In2Al2N2PAs [P1] by r²SCAN+D3(BJ)-ATM+SOC -> energy of mixing from In4N2PAs and Al4N2PAs in the I-4 structure -15.62 meV/atom